Calculated properties

α-quartz SiO2(0001) with 9.7 geminal silanols per nm², band of the O-H stretch of hydrogen-bonded OH bonded to Si (the lower in wavenumber of 2 such; 4 modes per cell) at the reacting site before the step O-H* + HfCl4 → O-HfCl3* + HCl, 1.4 nm² per periodic cell
functional: PBEsol
⟨d⟩ of the stretching bonds: 1.000 Å